* YCuZnP2 (P3m1): DFT (r2SCAN) average electronic permittivity ε_el 15.59